| Crystal | System | Functional | Remark | 0/-2 trap level above the valence band edge of amorphous Si3N4 [eV] | E_c − E(0/-2), amorphous Si3N4 [eV] | 0/-2 trap level above the valence band edge of amorphous SiO2 [eV] | E_c − E(0/-2), amorphous SiO2 [eV] |
|---|---|---|---|---|---|---|---|
| interstitial O atom in the vicinity of the SiO2/Si3N4 interface | host a-SiO2, depth from interface 1: 5.5 Å, bonded neighbors: 2 Si at q = 0, 2 Si at q = -2 | HSE | one site in one model; the defect moves or rebonds away from this site; not converged with the cell's size; its depth differs with its charge; this method missed its lab check | 1.64 | 2.80 | 4.03 | 3.44 |